Computed values

Within r2SCAN+rVV10, S-for-Mo substitution in a suspended 2H Janus MoSSe monolayer (remark: such values missed their lab check) is found to have a transition level ε(+/0) measured from the VBM of 0.05 eV, a transition level ε(+/0) measured down from the CBM of 1.62 eV, a (+1/0) charge transition level relative to the vacuum level of -5.83 eV, a transition level ε(0/-) measured from the VBM of 1.25 eV, a transition level ε(0/-) measured down from the CBM of 0.42 eV and a (0/-1) charge transition level relative to the vacuum level of -4.63 eV. A substitutional La impurity at the Hf site in m-hafnium dioxide (total magnetization (μB): 1 for q = 0, 0 for q = -1) was studied in HSE06, where its transition level ε(0/-) measured from the VBM equals 0.76 eV and its transition level ε(0/-) measured down from the CBM equals 4.96 eV. Within HSE06, the adjacent C_B + H_ads pair in freestanding 1L h-BN (remark: the same atoms are lower as another defect; one charge is never the lowest in HSE06 (negative U); such values missed their lab check) is found to have a transition level ε(2+/+) measured from the VBM of -0.43 eV and a (+2/+1) charge transition level relative to the vacuum level of -7.00 eV. Within r2SCAN+rVV10, Cl_P in single-layer phosphorene without substrate (remark: such values missed their lab check) is found to have a transition level ε(0/-) measured from the VBM of 1.29 eV, a transition level ε(0/-) measured down from the CBM of -0.26 eV and a (0/-1) charge transition level relative to the vacuum level of -3.90 eV. Within HSE06 + a hydrogenic model with r2SCAN's band mass, a substitutional B impurity at the Cd site in hawleyite (cadmium(II) sulfide) (remark: this method missed its lab check) is found to have a transition level ε(+/0) measured from the VBM of 2.08 eV and a transition level ε(+/0) measured down from the CBM of 0.03 eV. A substitutional Pt impurity at the Zr site in ZrO$_{2}$ (zirconium oxide) in P4$_{2}$/nmc was studied in HSE06 (remark: spin-orbit coupling matters here, and is left out; less sure for a partly filled d or f shell; an unsure finite-size correction; the carriers may be the host's own; a charge may not be stable; the host's gap may be too narrow), where its transition level ε(6+/5+) measured from the VBM equals 0.42 eV and its transition level ε(6+/5+) measured down from the CBM equals 5.32 eV. A substitutional N impurity at the O site in MgO (magnesia) was studied in HSE06 (remark: a charge may not be stable; the carriers may be the host's own; the host's gap may be too narrow; not checked against measurements), where its transition level ε(3+/+) measured from the VBM equals 0.17 eV and its transition level ε(3+/+) measured down from the CBM equals 6.36 eV. Within DD-r2SCAN, a pair made of a substitutional N impurity at the O site and an Y vacancy in cubic yttrium(III) oxide in Ia$\bar{3}$ (lowest-energy configuration for each charge state) (remark: not checked against measurements) is found to have a transition level ε(2+/+) measured from the VBM of 2.66 eV, a pressure derivative of the (+2/+1) level position above the valence-band maximum of -21 meV/GPa and a pressure coefficient of E$_{C}$ − ε(+2/+1) of 50 meV/GPa. Within HSE06, As on Si's site next to Zn on Si's site in diamond cubic Si in Fd-3m (in its lowest form at each charge) is found to have a transition level ε(0/-) measured from the VBM of 0.33 eV, a pressure derivative of the (0/-1) level position above the valence-band maximum of -4 meV/GPa and a pressure coefficient of E$_{C}$ − ε(0/-1) of -13 meV/GPa. Within rev-vdW-DF2, Ru substituting for Pt in free-standing monolayer 1T-PtSe$_{2}$ (remark: such values missed their lab check) is found to have a transition level ε(-/2-) measured from the VBM of 1.77 eV, a transition level ε(-/2-) measured down from the CBM of -0.46 eV and a (-1/-2) charge transition level relative to the vacuum level of -4.10 eV. Within G0W0@r2SCAN + r2SCAN relaxation energies, interstitial Co in C in Fd-3m (remark: a lower state may be missing; less sure for a partly filled d or f shell; the host's gap may be too narrow; not converged with the cell's size; not checked against measurements) is found to have a transition level ε(0/-) measured from the VBM of 3.35 eV. A substitutional In impurity at the Mo site in molybdenite (molybdenum(IV) sulfide) in P6$_{3}$/mmc was studied in HSE06 (remark: a lower state may be missing; not checked against measurements), where its transition level ε(0/-) measured from the VBM equals 0.42 eV, its transition level ε(0/-) measured down from the CBM equals 1.03 eV, its transition level ε(-/2-) measured from the VBM equals 1.02 eV and its transition level ε(-/2-) measured down from the CBM equals 0.43 eV.